Computed values

At the PBEsol level, interphase-boundary diffusion of Ga along coincidence-matched Rh(111)/Al-terminated α-Al2O3(0001) (3:1 supercell match, relative rotation 30°, with the strain (-2.2% and -2.2%) applied to Al2O3) (remark: the same calculation in r2SCAN missed its lab check; an idealized interface; the cell's two interfaces act on each other across the thin layer) shows a migration energy of the Ga–vacancy pair on Rh sites along [-101] of 1.66 eV and a migration energy of the Ga–vacancy pair on Rh sites along [1-21] of 1.66 eV. According to PBEsol, the band of the antisymmetric Hf-O stretch of O bonded to two Hf (mixed with the bend of OH bonded to two Hf; one mode per cell) at the reacting site after the step O-H* + HfCl4 → O-HfCl3* + HCl on a-HfO2 terminated by OH at an areal density of 6.7 nm⁻² (simulation cell of 1.2 nm²) (remark: not checked against measurements; one small patch, and a learned potential made the glass; the product may have lower forms; rough, from few k-points) has an IIR per cell (in-plane, x + y) of 510 km/mol. At the HSE06 level, an N dangling bond backed by three Ga, with the N replaced by Se, near the Si3N4/polar GaN interfaces (interface 2 (Si3N4 on N-polar GaN(000-1)), 1.1 Å into the GaN) (remark: one site in one model) shows a net spin moment of the cell at charge 0 of 0.00 Bohr magnetons, a shortest interatomic distance from the Se atom to a bonded neighbour, Ga, charge state 0 of 2.351 Å and a net atomic charge on the Se atom from IAO population analysis, charge state 0 of -0.09 e. At the ωB97M-V/SMD//B3LYP-D4 level, TS3, aqueous H2O2 oxidation of Ga-P in Ga(OH)2(H2O)-PH2 (GaP cluster model) (1 further explicit water, etchant at 1 mol/L, multistep oxidation; at this point: P-O forms, Ga-P breaks, O-O breaks and H transfer) (remark: probably too high, as this functional overestimates saddles with a long O-O bond) shows a Wiberg bond order (WBO) of the gallium–phosphorus bond to the leaving group of 0.21, an IAO-derived charge of the gallium center of 1.31 e and a leaving P atom charge (IAO) of 0.38 e. According to r2SCAN on HSE06 geometries, Hf on Si's site next to interstitial O in α-quartz SiO2 in P3221 (charge +2, spin 1, about C1 symmetry, nucleus: O with 1 O at 1.22 Å and 1 Si at 1.90 Å, 1.22 Å from the atom with the most spin) (remark: in a test radical the isotropic part was over 25% off the all-electron value) has a ¹⁷O hyperfine coupling (Axx + Ayy + Azz)/3 of -58.1 MHz and a ¹⁷O anisotropic hfi parameter (A∥ − a)/2 of 32.8 MHz. At the r2SCAN level, an O atom (bonded to 1 Ga and 3 Zn; 3.19 Å from the defect) at interstitial H (charge +1; as a hydroxyl; nearest metals Zn at 2.4 Å, Zn at 2.5 Å, Zn at 2.5 Å, Ga at 3.0 Å and Zn at 3.0 Å) in amorphous Ga-Zn oxide (Ga:Zn = 1:1) (remark: such values missed their lab check; a learned potential made the glass) shows a nuclear quadrupole coupling constant C_Q of ¹⁷O of 1.44 MHz and an asymmetry parameter of the nuclear quadrupole interaction of 0.76. According to PBEsol, 16-formula-unit rock-salt MgO supercell with 1 B_Mg and 1 N_O (energetically preferred among the configurations studied, no residual stress, space group No. 8 (Cm), a ≤ b ≤ c (pseudocubic), monodomain at 0 K with strain held fixed) (remark: the same calculation in r2SCAN+rVV10 missed its lab check; r2SCAN+rVV10 misses the rise in permittivity seen in real (Be,Mg)O films) has a smallest eigenvalue of the static dielectric tensor of 10.0, an intermediate principal value of the static permittivity tensor of 10.5 and a static relative permittivity εr (maximum principal value) of 11.0. At the HSE06 level, a copper dopant on a titanium site (CuTi) in rutile titanium dioxide (net spin moment: 4 μB for charge +1, 3 μB for charge 0) (remark: the same atoms are lower as another defect; depends on the cell's size; the host also self-traps holes; such energies were too low in their lab check) shows an E_abs for hole photoemission to the valence band from q = +1 (vertical) of 1.58 eV. According to r2SCAN, an In atom (neighbours O at 2.14, 2.17, 2.24, 2.26 and 2.28 Å; H at 1.83 Å; nearest metal Ga at 3.01 Å; 1.83 Å from the defect) at an O vacancy holding one H (charge 0; as H on metal; the missing O was bonded to 3 In; nearest metals In at 2.0 Å, In at 2.1 Å, In at 2.1 Å, Ga at 3.5 Å and In at 3.8 Å) in amorphous indium gallium zinc oxide with an atomic ratio of In:Ga:Zn = 3:1:1 (remark: a learned potential made the glass; it may ionize in a larger cell; this form is never the stable one in HSE06) has a s-projected atomic spin population (PAW sphere) of 0.004 electrons, a spin-up minus spin-down p occupancy of the atom's PAW sphere of 0.006 electrons and an on-site d spin population (PAW sphere) of 0.004 electrons. At the HSE06 level, oxygen-vacancy–nitrogen complex near the interface of an amorphous Al2O3 film on amorphous InGaZnO4 (2.5 Å into the a-InGaZnO4 from interface 2) (remark: one site in one model; a nearby site is lower; a lower state of another sort isn't counted; a lower structure may be missing; the defect moves or rebonds away from this site; an unsure charge correction; not checked against measurements) shows a dissociation energy for release of a free N atom, EF = E_VBM of a-InGaZnO4 of 9.84 eV and an energy required to remove the N atom to a free atom, with the Fermi level at midgap of amorphous InGaZnO4 of 5.90 eV. At the PBEsol level, niobium nitride in Fm-3m, #225 (uniaxial tension along [100] superimposed on a constant hydrostatic pressure of 4 GPa, other stress components relaxed, stress and strain relative to the hydrostatic state) (remark: in r2SCAN the structure is unstable, or nearly so, even before it's strained) shows a true tensile stress at 1% strain of 6.82 GPa, a true tensile stress at 2.5% strain of 15.0 GPa, a true tensile stress at 5% strain of 24.9 GPa, a true tensile stress at 7.5% strain of 30.5 GPa, a true tensile stress at 10% strain of 33.7 GPa and a true tensile stress at 12.5% strain of 34.8 GPa. At the r2SCAN ΔSCF on HSE06 geometries level, a Hf atom (bonded to 6 O at 1.92 to 2.58 Å; 2.2 Å from the defect's centre; 4.7 Å into the amorphous HfO2 from the other interface) at an O vacancy (charge +2; 5.5 Å into the amorphous HfO2 from the interface) in a stack of a-HfO2 on a-SiO2 (remark: atoms' shifts narrowly missed their lab check; one small model of the interface; the frozen core made Hf's shifts 21% too large in test molecules) shows a hafnium 4f binding energy minus its average over the interior of the amorphous HfO2 lacking the defect of 0.22 eV. According to LAK on r2SCAN geometries, an O atom (bonded to 3 Ga; 3.18 Å from the defect) at interstitial H (charge -1; as a hydroxyl; nearest metals Ga at 2.2 Å, Zn at 2.5 Å, Ga at 2.5 Å, Ga at 2.7 Å and Ga at 3.1 Å) in amorphous ternary oxide containing gallium and zinc in a mole ratio of 5 to 1 (remark: such values missed their lab check; a learned potential made the glass; metals trap two of the electrons; includes a lasting rearrangement of the glass) has a nuclear quadrupole coupling constant C_Q of ¹⁷O of 5.18 MHz. At the r2SCAN+rVV10 level, the etch step *NH + HF(g) → F (on 1 Ti) + *NH-H (HF splitting its H-F bond) on TiN(111), with a full layer of NH in the places of the next N (cell area 0.93 nm²) (remark: a surface atom is also pulled from its site) shows a ZPE correction to the reaction energy (separated reactants → product) of 0.13 eV. At the rev-vdW-DF2 level, the band of the O-H stretch of hydrogen-bonded OH bonded to Si (one mode per cell) at the reacting site after the step O-SiH3* + H2O → O-SiH2(OH)* + H2 (earlier: SiH3(NiPr2) binds at O-H and loses NiPr2 as HNiPr2) on a-InGaZnO4 terminated by OH at an areal density of 6.9 nm⁻² (simulation cell of 1.2 nm²) (remark: such values missed their lab check in r2SCAN+rVV10; one small patch, and a learned potential made the glass; the product may have lower forms) shows a harmonic normal-mode frequency of 2951 cm⁻¹. According to RPBE, N diffusion along the coincidence interface of Mo(001) with TiN(001) (8:9 supercell match, relative rotation 45°, with the strain (-0.7% and -0.7%) applied to TiN) (remark: the same calculation in r2SCAN missed its lab check; an idealized interface) has an energy of substitutional N above the most favourable N configuration there of 0.00 eV and an energy of interstitial N above the most favourable N configuration there of 0.14 eV. According to r2SCAN, P on C's site with added H near the SiO2/4H-SiC(11-20) interface (2.1 Å deep in the 4H-SiC, measured from interface 1) (remark: one site in one model; includes a wider rearrangement of the stack; the same calculation in HSE06 missed its lab check) has a defect level (+2/0) above EV of 4H-SiC of 0.63 eV. According to r2SCAN, an ordered alloy with P substituting for 1 of 8 As atoms in gallium arsenide in F-43m, #216 (cell formula Ga8As7P, SG F-43m, charge 0, shear plane (111), shear direction [11-2], other σij = 0) has a shear stress based on instantaneous area at a shear strain γ of 42% of 6.51 GPa, a shear stress based on instantaneous area at a shear strain γ of 45.5% of 6.40 GPa and a shear stress based on instantaneous area at a shear strain γ of 49% of 6.20 GPa. At the PBEsol on HSE06 geometries level, a phosphorus dopant on a silicon site next to a phosphorus dopant on a silicon site (PSi–PSi) in zirconium silicate in I41/amd, #141 (charge +1, spin 1/2, about Cs symmetry, nucleus: Zr with 8 O at 2.18 to 2.37 Å, with the most spin) (remark: hardly checked against measurements for such a metal; this charge is never the stable one; the orbital term is left out, and may be large; the isotropic part lacks core polarization) shows an axial hyperfine parameter b of ⁹¹Zr (defined by A∥ = a + 2b) of 19.3 MHz. At the DD-PBE0 on HSE06 geometries level, platinum at a substitutional site (PtGe) in α-germanium (at the measured lattice, charge +1, spin 1/2, about C3v symmetry, nucleus: Ge with 4 Ge at 2.45 Å, 8.05 Å from the atom with the most spin, mean of 3 alike) (remark: sensitive to the k-mesh; rough, as it's sensitive to the k-mesh; the isotropic part lacks core polarization) shows an isotropic hyperfine coupling A_iso of the ⁷³Ge nucleus of -7.69 MHz and an anisotropic ⁷³Ge hyperfine coupling constant b (A∥ = a + 2b) of -0.26 MHz. At the harmonic transition-state theory on r2SCAN+rVV10//rev-vdW-DF2 level, the reaction Mo((CH3)3CN)2(N(CH3)2)2* → Mo((CH3)3CN)2(N(CH3)2)* + N(CH3)2* on Mo/Si-terminated tetragonal MoSi2(110) (remark: the same calculation in rev-vdW-DF2 missed its lab check on barriers; only an estimate, as no saddle converged) shows a log10(kf/s⁻¹) at 200 °C of 8.5, a log10(kf/s⁻¹) at 300 °C of 9.5, a log10(kf/s⁻¹) at 400 °C of 10.1, a common logarithm of the rate constant of the back reaction in s⁻¹ per site, at 300 °C and unit coverages of -2.0 and a log10 of the probability of reaction per surface impingement from the gas at 300 °C of 0.0. According to r2SCAN+rVV10, the reaction W-O + HCl → W-Cl + H-O of one molecule with one W-O bond in amorphous phase of WO3 (at one 1.76 Å W–O bond picked for a low product, with the attacked W bonded to 5 O, and the leaving O to 2 W at 126° to the bond, before the molecule arrives) (remark: a learned potential made the glass; its cells are open ones, with large voids) has a q_Bader(attacked W) of 2.94 e and a Bader charge of the leaving oxygen of -1.01 e. According to r2SCAN, the recoil ejection of CuH from the surface of copper (111) (clean starting surface, added hydrogen coverage 9.1 nm⁻²) (CuH kicked as a unit along the outward surface normal, shared ligands included, bound by 9 Cu-Cu, 1 Cu-H and 2 H-Cu bonds, Cu 0.93 Å below the topmost atom, 0.66 nm² supercell, T = 0 K) has a mean d_Cu-Cu to the surface prior to the kick of 2.54 Å, an initial length of the Cu–H bond to the surface of 1.74 Å, a ⟨d(H-Cu)⟩ to the surface before the kick of 1.72 Å, a d(Cu-H) within the group, prior to the kick of 1.73 Å, a sum of Bader charges over the group's atoms prior to recoil of -0.09 e and an atoms-in-molecules (AIM) charge on the kicked Cu before the impulse of 0.17 e. At the r2SCAN on r2SCAN+rVV10 geometries level, intact adsorbed MgCp2 on bare (110)-oriented tungsten surface (0.88 nm⁻² coverage) (remark: partly dissociated, with a bond stretched by over 18%) shows a surface work function in the presence of the adsorbate of 3.57 eV.